| compound | space group | case | method | remark | theoretical direct gap Eg,dir [eV] | experiment |
|---|---|---|---|---|---|---|
| Pb3S2Se | P-3m1 | - | DFT-PBEsol | - | 0.172 | - |
| CuLi2F3 | Immm | at 4.5 GPa | HSE06+D3(BJ) | - | 3.734 | - |
| YAl3O6 | C2/m | under biaxial strain of -2.4% in the (001) plane | HSE06@PBE | - | 6.636 | - |
| germanium(IV) fluoride | I4/mmm | under an applied pressure of 2 GPa | r²SCAN+D3(BJ) | doubtful | 4.969 | - |
| titania (anatase) | - | - | DFT-r2SCAN | - | 2.877 | smallest direct gap = 3.5 eV (anatase) |
| galena (lead sulphide) | Fm-3m | under biaxial strain of +0.5% in the (001) plane | DFT (LDA) | doubtful: the gap is so narrow that the bands may be crossed or inverted | 0.017 | unstrained PbS (rocksalt, Fm-3m): smallest direct gap = 0.41 eV (300 K, direct) |
| Sc2SeTe2 | - | freestanding sheet | WC | - | 1.054 | - |
| ScTaCl8 | P2 | applied [010]–[100] shear of +4.5% | DFT (LDA) | - | 1.912 | - |
| titanium orthosilicate | Cmmm | - | PBEsol0 | - | 3.409 | - |
| zinc indium selenide | I-4 | - | HSE06@PBE | - | 1.702 | smallest direct gap = 1.82 eV (thiogallate, 300 K, optical) |
| MgGaAlO4 | Imma | -0.8% uniaxial deformation along [100] | PBE+D4 | - | 3.960 | - |
| Zr4SSe7 | - | sheet, +3% biaxial strain in its plane | HSE06@PBE | - | 1.838 | - |
| Sc4GeO8 | C2/m | - | DFT-HSE06 | - | 5.316 | - |
| Al2PAs | R3m | +2.4% biaxial strain in the (0001) plane | GW (G0W0@PBE) | - | 2.496 | - |
| SnBi4Te7 | P-3m1 | under biaxial strain of +1.2% in the (0001) plane | GLLB-SC | - | 0.631 | - |
| Cd2BeSSe2 | I-4m2 | - | PBE0 | - | 2.825 | - |
| PbCdSe2 | R-3m | - | TPSS | - | 0.839 | - |
| CrMo3O12 | Pm | +1% uniaxial deformation along [010] | DFT-HSE06 | - | 2.579 | - |
| 2H-lead diiodide | - | under biaxial strain of +1.5% in the (0001) plane | PBE0 | - | 3.519 | unstrained PbI2 (P-3m1): band gap = 2.4 eV |
| wurtzite ZnO | P63mc | +3.6% shear strain between [1-100] and [0001] | PBE+D4 | - | 0.679 | unstrained ZnO (wurtzite, P63mc): band gap = 3.37 eV |
| ordered W0.5Mo0.5O3 | Cmm2 | -1.5% uniaxial deformation along [001] | HSE06@PBE | - | 2.953 | - |
| orthorhombic Ca2Si | Pnma | - | HSE06@PBE | - | 0.676 | band gap = 0.9 eV (298 K) |
| ordered Sn0.5Ge0.5N | Ima2 | - | DFT-PBEsol | - | 1.458 | - |
| BaBPF10 | P-62m | - | PBE0@PBE | - | 10.50 | - |